Compound & Space group & Theory & Result \\
\hline
Pt$_{7}$Zn$_{12}$ & Pbam & DFT (r2SCAN) & reflectance (450 nm) 49 %; reflectance (550 nm) 54 %; reflectance (633 nm) 60 %; reflectance (650 nm) 60 % \\
GdSc$_{3}$(BO$_{3}$)$_{4}$ & P$\bar{1}$ & r²SCAN shifted to the HSE06 gap & refractive index at long wavelengths 1.81; electronic permittivity 3.28; refractive index at 589 nm 1.83; birefringence at long wavelengths 0.065; birefringence at 589 nm 0.067; Abbe number 53 \\